DFT results

compound & symmetry & method & remark & maximum zone-center phonon frequency (no LO-TO splitting) [cm⁻¹] \\
\hline
Nb$_{2}$Ta$_{2}$CN$_{3}$ & P3m1, No. 156 & PET-OMat-S (machine-learned potential) & without LO-TO splitting & 666 \\
Y2AlSnSi2 & C2/m & revPBE & without LO-TO splitting & 295 \\
Ag2CuSn & Pmn21 & PET-OMat-S (machine-learned potential) & without LO-TO splitting & 160 \\
NbTa$_{2}$C$_{3}$ & P$\bar{3}$m1, No. 164 & PET-OMat-S (machine-learned potential) & without LO-TO splitting & 622 \\
CoRuSi$_{2}$ & P2$_{1}$, No. 4 & MACE-MPA-0 (machine-learned potential) & without LO-TO splitting & 431 \\
PdNiGaAs & Pmn21 & MACE-MPA-0 (machine-learned potential) & without LO-TO splitting & 221 \\
NbWSi4 & Cmmm & PET-OMat-S (machine-learned potential) & without LO-TO splitting & 384 \\
RuRhCo2 & P4/mmm & PBE & without LO-TO splitting & 250 \\
MoPI & P6$_{3}$mc, No. 186 & PBE+D3(BJ) & without LO-TO splitting & 392 \\
Al$_{2}$AgCo & P4/mmm, No. 123 & PET-OMat-S (machine-learned potential) & without LO-TO splitting & 352 \\
PdBeF$_{6}$ & R$\bar{3}$, No. 148 & PBE & without LO-TO splitting & 571 \\
Hf$_{4}$CN & Cmmm, No. 65 & PBEsol & without LO-TO splitting & 640 \\